When the reaction Mo(cht)(CO)3 → Mo(cht)(CO)2* + CO* (Mo(cht)(CO)3 = tricarbonyl(cycloheptatriene)molybdenum) at a full inhibitor layer of bis(dimethylamino)dimethylsilane (bound by SiMe2(NMe2)2 → SiC4H12N* + C2H6N*; 1.3 per nm²) on bare W(110) (1.48 nm² cell, gas at 10 Pa) is calculated with transition-state theory on optB88-vdW//r²SCAN+rVV10 (remark: not checked against measurements; a spectator ligand has slipped on or left its metal; from a constrained structure, not a true saddle; the inhibitors move aside, over an unknown barrier; the rate leaves out the wait in a deeper state, so may be far too fast; the top may be a constrained point on the way into the layer; with estimated vibrations), the log10 of the reverse rate constant in s⁻¹ (250 °C) is -19.4.